orthorhombic SbAs (antimony arsenide) (Pmma), ordered, space group Pmma, 67% unlike pairs
functional: DFT-LDA
remark: doubtful: it includes the strain energy of another functional's geometry
total energy with respect to the Imm2-ordered phase: 51.62 meV per atom

tetragonal Al8 Ir1 (I4/mmm), -2.25% biaxial strain parallel to (110)
functional: DFT (PBEsol)
volume per atom: 15 Å^3/atom

tetragonal Ag1 As2 In3 Te2 (P-4m2), [001]–[100] shear strain: +2.25%
functional: DFT (PBEsol)
calculated band-gap energy: 0.0 eV

Fe3CoPt2Ni2 (Pmmm), -1.5% uniaxial strain along [100]
functional: EAM (force field)
strain energy: 0.487 meV per atom
uniaxial tensile stress (negative in compression): -0.856 GPa

monoclinic B5 Ga3 N6 Sb2 (Pm), pressurized to 7.5 GPa
functional: DFT-LDA
calculated band-gap energy: 0.0 eV

monoclinic Re1 Ta4 Te10 (Cm), +2% biaxial strain parallel to (001)
functional: r²SCAN+rVV10
maximum distance from Re to its first-shell neighbors: 2.737 angstrom
(001) out-of-plane strain: -1.115 %

monoclinic ordered In0.6Al0.4Sb0.6As0.4 (Cm), +2% (001) biaxial strain, out-of-plane dimension fixed
functional: HSE06 hybrid DFT
calculated band-gap energy: 0.6 eV

tetragonal Co1 Fe1 Pd6 (P4/mmm)
functional: PBEsol+SOC
net spin moment: 0.9 Bohr magnetons per atom

hexagonal zinc metatitanate, +1% biaxial strain parallel to (0001)
functional: HSE06 hybrid DFT
calculated band-gap energy: 4.8 eV
experiment: unstrained ZnTiO3 (R-3): band gap = 3.06 eV

orthorhombic cesium lead tribromide
functional: DFT (PBEsol)
electron band mass: 0.65 m_e

Fr4CdP2 (R-3m)
functional: DD-RSH-CAM
calculated band-gap energy: 1.2 eV

CsK2MnS4 (I-42m)
functional: DFT (PBEsol)
net spin moment: 0.2 Bohr magnetons per atom

monoclinic ordered Sc4Pt2CuZn0.5Cd0.5 (P2/m)
functional: HSE06 hybrid DFT
calculated band-gap energy: 0.0 eV

monoclinic C4 Se6 (P2_1/c)
functional: rVV10
calculated band-gap energy: 1.1 eV

trigonal Al1 As1 In2 N2 (P3m1), +2% biaxial strain parallel to (0001)
functional: r2SCAN meta-GGA
remark: doubtful
strain energy: 7.901 meV per atom

monoclinic ordered Hf0.5Ti0.5Si0.5Ge0.5 (P2_1/m), +0.8% biaxial strain parallel to (001)
functional: r2SCAN meta-GGA
maximum distance from Si to its first-shell neighbors: 2.832 angstrom
(001) out-of-plane strain: -0.714 %

Mg6Te5Se (C2/m)
functional: r2SCAN meta-GGA
Debye characteristic temperature from elastic data: 307.5 K

trigonal Al2 Ga1 P3 (P3m1), uniaxial strain ∥ [0001]: +1.6%, transverse dimensions constant
functional: GW (G₀W₀@PBE)
calculated band-gap energy: 2.2 eV

monoclinic Al1 Co6 Ga2 (C2/m)
functional: PBEsol+DMFT
calculated band-gap energy: 0.0 eV

tetragonal Al1 Ni6 Te2 (I4mm), -1.5% axial strain in the [001] direction
functional: MS-PBEl
near-Fermi-level density of states (DOS, window half-width ≈ 0.2 eV): 0.618 states/eV per atom

orthorhombic Bi1 Li1 Mn1 O1 (Pmma)
functional: MACE-MPA-0 (machine-learned potential)
volume per atom: 19 Å^3/atom

bcc nickel
functional: BEEF-vdW
net spin moment: 0.5 Bohr magnetons per atom
experiment: Ni (bcc, Im-3m): saturation moment per atom = 0.52 μB (film under 3.5 nm thick on GaAs(001))

rhombohedral Bi1 S1 Se1 Sr1 (R3m)
functional: PET-OMat-S (machine-learned potential)
C11: 45.32 GPa
C12: 81.02 GPa
C13: 33.00 GPa
C33: 48.86 GPa
C44: 12.17 GPa

Ni9ZnSb2 (P4/mmm)
functional: DFT (PBEsol)
formation enthalpy: -0.2 eV per atom